At the r²SCAN level, Ti on Hf's site next to a vacancy of O in HfO2 (Pca21) shows a metastable charge-state transition level (+/0) referenced to the VBM of 3.24 eV, a metastable charge-state transition level (0/-) referenced to the VBM of 3.68 eV, a metastable charge-state transition level (2-/3-) referenced to the VBM of 4.67 eV and a metastable charge-state transition level (3-/4-) referenced to the VBM of 4.89 eV. At the HSE06 level, the (210) Dion–Jacobson CsBiNb2O7 surface (a half-occupied layer of O termination above NbO2, from the bulk band edges) shows a VBM depth below vacuum of 8.01 eV. According to RPA+ on r²SCAN's orbitals, nickel interstitial migration in bixbyite yttrium(III) oxide (+2 charge state, unpaired electrons: 2) (remark: this method missed its lab check) has a ΔEm for three-dimensional migration of 1.20 eV. At the r²SCAN with HSE06 band edges level, potassium on the calcium site (KCa) in monoclinic K2Ca6Si4O15 (P2/c, monoclinic) (2e site at (0, 0.7, 0.25), most favorable growth conditions for the defect) (remark: further charges may be stable) shows a formation energy at the VBM for charge state 0 of 1.14 eV and a formation energy at the VBM for charge state -1 of 2.54 eV. According to r²SCAN with HSE06 band edges, a substitutional lithium impurity at the zinc site (LiZn) in orthorhombic CaZnO2 (Pna2_1, orthorhombic) has a luminescence band width at 300 K for capture of an electron by the defect with charge 0 of 0.56 eV. At the r²SCAN level, the (010) surface of CaAgF3 (Pnma) (ending in AgF over F, from the bulk band edges) shows a VBM depth below vacuum of 6.48 eV. At the DD-RSH-CAM level, an oxygen-site vacancy (v_O) in orthorhombic barium metavanadate (C222, orthorhombic) (crystallographic site 8l, atomic coordinates 0.17, 0.0, 0.7) (remark: further charges may be stable) shows a charge-state transition level (2+/+) referenced to the VBM of 3.24 eV and a charge-state transition level (2+/+) under the CBM of 2.99 eV. According to HSE06, a sulfur-site vacancy (VS) in monoclinic Cu2Al2TeS3 (C2, monoclinic) (on the 4c site with fractional coordinates (0.25, 0.28, 0.74)) (remark: further charges may be stable) has a charge-state transition level (2+/0) referenced to the VBM of 0.60 eV, a charge-state transition level (2+/0) under the CBM of 1.78 eV, a charge-state transition level (0/-) referenced to the VBM of 1.64 eV, a charge-state transition level (0/-) under the CBM of 0.74 eV, a charge-state transition level (-/2-) referenced to the VBM of 2.28 eV and a charge-state transition level (-/2-) under the CBM of 0.10 eV. According to r²SCAN, Zr2N2S (P63/mmc) has an energy above the hull (EAH) of 0.0 meV per atom, an E_coh of 6.77 eV/atom and a density of 5.52 g/cm3. At the r²SCAN level, the (11-20) surface of LiNbO3-type ZnGeO3 (R3c) (ending in O over O and O) shows a surface energy per unit area of 1.32 J m-2. At the HSE06 level, the (001) tetragonal Ga4GeSb2Te surface (I-42m, tetragonal) (a half-occupied layer of Sb termination above 2 Ga, from the bulk band edges) shows a VBM depth below vacuum of 4.97 eV. At the r²SCAN with HSE06 band edges level, interstitial H in monoclinic ZrO2 (P21/c) (in the growth that favours it most) shows a ΔHf (EF = E_VBM + Eg/2) of 0.70 eV. According to r²SCAN+rVV10, the (001) monoclinic Fe(SO4)2 surface (C2/m, monoclinic) (O termination above S) (remark: The electron affinity lies outside the usual range, so it may be wrong) has a surface energy per unit area of 0.15 J m-2. At the r²SCAN+rVV10 level, the (100) tetragonal ordered Mg0.2Hg0.8Te surface (I-4m2, tetragonal) (MgHg4Te5 termination above MgHg4Te5) shows a mean tensile surface stress (τ11 + τ22)/2 of 0.3 N/m. At the HSE06 level, the nitrogen-chlorine pair (NS–ClS) in 2H-molybdenum(IV) sulfide shows a pairing energy for (Cl_S–N_S)^{0} from Cl_S^{+} + N_S^{-} (isolated defects minus complex) of 0.71 eV and a pairing energy for (Cl_S–N_S)^{-} from Cl_S^{0} + N_S^{-} (isolated defects minus complex) of 0.28 eV. At the HSE06 level, a substitutional silicon impurity at the aluminum site (SiAl) in orthorhombic ZnInAlO4 (Cmcm, orthorhombic) shows a charge-state transition level (+/0) referenced to the VBM of 3.30 eV and a charge-state transition level (+/0) under the CBM of 0.03 eV.